{"formula": "gaseous Si(nPr)Cl2", "case": "name: dichloro(propyl)silicon", "xc": "G0W0@ωB97X-D3(BJ)//ωB97X-D3(BJ)", "remark": "not checked against measurements", "vertical ionization energy from occupied level 19 (counted from the HOMO, degenerate levels as one) [eV]": 22.5, "vertical ionization energy from occupied level 20 (counted from the HOMO, degenerate levels as one) [eV]": 25.0, "vertical ionization energy from occupied level 21 (counted from the HOMO, degenerate levels as one) [eV]": 25.2, "vertical ionization energy from occupied level 22 (counted from the HOMO, degenerate levels as one) [eV]": 25.8}
{"formula": "Ba:HfO2 in the antipolar Pbca phase, 6.25 cation% Ba, with compensating V_O on 3.12% of O sites", "case": "film constrained in plane to the (001) net of the polar phase, biaxially strained by +2%, own lowest-energy orientation, alloy modeled by one Hf30Ba2O62 SQS", "xc": "DFT (LDA)", "remark": "not checked against measurements", "relative energy (polar Pca2_1 film = 0) [meV per formula unit]": -43.0}
{"formula": "wurtzite GaN with Zn on 4.17% of the cation sites and Sn on 4.17% of the cation sites", "case": "stress-free, one quasi-random Ga44Zn2Sn2N48 cell, lowest unconstrained path found for polarization reversal in 48 formula units", "xc": "HSE06 on r2SCAN+rVV10 geometries", "theoretical energy band gap (at the transition state) [eV]": 2.84}
{"formula": "F/NH-terminated a-Si3N4 (4.3 F/nm², 4.3 NH/nm²)", "case": "etch step (*N)3SiF + H(g) → (*N)2SiHF + *N• (H• breaking the Si-N back bond, from the Si side), initial Si coordination: F at 1.58, N at 1.73, N at 1.77, N at 1.80 Å, bond broken: 1.80 Å, lateral cell area 1.16 nm²", "xc": "transition-state theory on RPBE//r2SCAN+rVV10", "remark": "r2SCAN+rVV10 missed its lab check on barriers; a lower path may exist; its edge-sharing tetrahedra may be unusually reactive; one patch of a glass that a learned potential made; one site of one small amorphous model; semilocal DFT tends to lower or remove radicals' barriers; the surface is metastable, as it has a lower form", "log10 of the rate of passage through the TS in s⁻¹ per free site from the gas-phase reactant at 1 Torr and 25 °C": -2.8, "log10 of the rate of passage through the TS in s⁻¹ per free site from the gas-phase reactant at 1 Torr and 250 °C": 0.5, "log10 of the rate of passage through the TS in s⁻¹ per free site from the gas-phase reactant at 1 Torr and 600 °C": 2.2}
{"formula": "Pd-doped Σ9 (221)[1-10] symmetric tilt grain boundary in bcc Mo", "case": "1 solute atom per 0.89 nm²", "xc": "DFT-PBEsol", "remark": "only its sign in r2SCAN was checked against measurements", "Rice-Wang change in cleavage work per impurity atom (negative when embrittling), impurity at its minimum-energy site on either cleaved surface [eV]": -0.50}
{"formula": "quartz (silicon(IV) oxide)", "sg": "P3221", "case": "boron-magnesium pair (B_Si–Mg_Si), minimum-energy configuration at every charge state", "xc": "hybrid DFT (HSE06)", "remark": "not checked against measurements", "ΔE^f (q = -1, EF = Ev, hydrostatic, ΔV/V0 = -1.5%) [meV]": 55, "ΔE^f (q = -1, EF = Ev, hydrostatic, ΔV/V0 = +1.5%) [meV]": -54, "change in defect formation energy at -2% biaxial strain in the (001) plane for charge state -1, with the Fermi level at the VBM [meV]": 122, "change in defect formation energy at +2% biaxial strain in the (001) plane for charge state -1, with the Fermi level at the VBM [meV]": -143, "E_form(ε = -1%) − E_form(ε = 0), uniaxial σ ∥ [100], q = -1, EF = EV, lowest-energy orientation [meV]": -8, "E_form(ε = +1%) − E_form(ε = 0), uniaxial σ ∥ [100], q = -1, EF = EV, lowest-energy orientation [meV]": -100}
{"formula": "Si2CN4", "sg": "Aea2", "case": "Rh on Si's site", "xc": "r2SCAN with HSE06 band edges", "remark": "a charge may not be stable; the carriers may be the host's own", "highest thermodynamically stable charge state [e]": 2}
{"formula": "bare Al(111) surface", "case": "surface Al atom (bonded to 9 Al, and to Cl of the adsorbate; 0.2 Å above the adsorbate-free surface's top heavy atom) beside the adsorbed product of the step AlCl3 → AlCl2* + Cl*, coverage = 0.91/nm2", "xc": "PBEsol ΔSCF on r2SCAN+rVV10 geometries", "remark": "its lab check passed, but had no case like this; the product may have lower forms", "EB(Al 2p3/2) (EF = 0, calibrated to one experimental line) [eV]": 73.08, "Al 2p3/2 core-level shift with respect to the substrate line [eV]": 0.43}
{"formula": "tantalum heminitride (Ta2N)", "sg": "P-31m", "case": "bound C–vacancy pair, with the vacancy on the Ta site,", "xc": "RPBE on rescaled r2SCAN geometries", "remark": "not checked against measurements; the lowest interstitial has a host atom off its site, which may take a high barrier to reach; in the undisturbed crystal it would dissolve less, bind to vacancies more strongly and perhaps move faster", "log₁₀ cv for 50% C trapping at 100 °C (cv in vacancies per host atom)": -2.8, "log₁₀ cv for 50% C trapping at 400 °C (cv in vacancies per host atom)": -1.6, "log₁₀ cv for 50% C trapping at 800 °C (cv in vacancies per host atom)": -1.1}
{"formula": "a-InGaZnO (In:Ga:Zn = 3:1:2)", "case": "Ga atom (bonded to 4 O; 3.80 Å from the defect) at an O vacancy with one H 4.4 Å away (charge -1; as H on metal; the missing O was bonded to 3 In; the metals nearest to the vacant site are In at 1.5 Å, In at 2.2 Å, Ga at 2.5 Å, In at 2.7 Å and In at 3.5 Å)", "xc": "DFT (r2SCAN)", "remark": "such values missed their lab check; a learned potential made the glass; it may ionize in a larger cell; metals trap two of the electrons, and in HSE06 such forms are almost never as stable as charge +1; includes a lasting rearrangement of the glass; the sign means little, as η is near 1", "⁷¹Ga quadrupole coupling constant (C_Q) [MHz]": 17.6, "quadrupolar asymmetry": 1}
{"formula": "amorphous hydrogenated silicon carbonitride (a-SiCN:H) containing 21 at.% hydrogen (Si46N32C26H28 model)", "case": "reaction Si-N + H2 → Si-H + H-N of one molecule with one Si-N bond, single representative site, originally r(Si–N) = 1.79 Å, 4 N on the target Si, 3 Si on the leaving N, angles to the bond 115°/124°, molecule alongside prior to reaction", "xc": "r2SCAN+rVV10", "remark": "the glass is a bond-switching model", "Bader effective charge of the Si being attacked [e]": 3.02, "Bader charge q(N) of the leaving atom [e]": -2.29, "AIM charge on the attacking hydrogen atom from the reactant molecule [e]": -0.03, "Bader charge on the transferred H atom [e]": 0.00}
{"formula": "HfO2 (polar orthorhombic Pca2₁) doped with La on 6.25% of the cation sublattice and charge-balanced by vacancies on 1.56% of O sites", "case": "film constrained in plane to the (001) net of the polar phase, biaxially strained by -3%, own lowest-energy orientation, alloy modeled by one Hf30La2O63 SQS", "xc": "HSE06 on r2SCAN+rVV10 geometries", "remark": "not checked against measurements", "theoretical energy band gap (counting any defect levels) [eV]": 5.15}
{"formula": "ZnTe", "sg": "F-43m", "case": "interstitial O, in the lowest form on its migration path", "xc": "hybrid DFT (HSE06)", "remark": "not checked against measurements", "Ω_rel at q = 0 [Å³]": 14.4}
{"formula": "hydrolytic cleavage of the Si-C linkage of SiF3-CH2NH2 by H3O⁺(aq) (cluster model, low-k film as deposited or plasma-treated)", "case": "microsolvated by 3 extra waters, 1 mol/L etchant, associative route", "xc": "ωB97M-V/SMD//B3LYP-D4", "remark": "this method missed its lab check", "electronic energy of the pre-reaction complex with respect to the separated reactants [kJ mol⁻¹]": -86.1, "electronic energy of the first transition state relative to the separated reactants (2 Si-O bonds form) [kJ/mol]": -76.5, "ΔE_elec of the intermediate (adduct) vs. separated reactants [kJ mol⁻¹]": -119.8, "electronic energy of TS2 (Si-C bond cleavage and H transfer) relative to the separated reactants [kJ mol⁻¹]": 11.7, "ΔEel(separated reactants → product complex) [kJ mol⁻¹]": -213.3}
{"formula": "zirconium trialuminide (Al3Zr)", "sg": "I4/mmm", "case": "freestanding (001) thin film (t = 5.38 nm), D0₂₃ structure, 37 atomic layers, Al-terminated on both faces with the cut 2.14 Å above the next Al/Zr layer, 300 K, current along [010]", "xc": "DFT (r2SCAN)", "remark": "not checked against measurements", "ballistic electrical conductance per unit transverse length [G₀/nm]": 30.1, "ballistic conductance per unit cross-sectional area [×10¹⁵ S/m²]": 0.433, "bulk-normalized ballistic conductance per area": 0.996, "electrical conductivity normalized to the bulk value for the same constant relaxation time": 0.935}
{"formula": "HfO2/SiO2 on Si0.75Ge0.25(001) strained to Si", "case": "Si atom (bonded to 1 O at 1.63 Å, 1 C at 1.86 Å and 2 Ge at 2.37 Å; bonded to the added C; 0.4 Å into the Si0.75Ge0.25 from the Si0.75Ge0.25/SiO2 interface at the channel's lower face) at a Si dangling bond (backed by two Ge and one O) with added CH3 (charge 0; 1.1 Å into the amorphous SiO2 from the Si0.75Ge0.25/SiO2 interface at the channel's lower face) in a stack", "xc": "PBEsol ΔSCF on HSE06 geometries", "remark": "atoms' shifts narrowly missed their lab check; one small model of the interface; the alloy is an ordered stand-in; the frozen core made Si's shifts 12% too large in test molecules", "ΔEB(Si 2p) relative to the same atom in the defect-free system [eV]": -0.07, "initial-state contribution to the Si 2p core-level shift relative to the same atom without the defect [eV]": -0.07, "final-state contribution to the Si 2p core-level shift relative to the same atom without the defect [eV]": 0.00}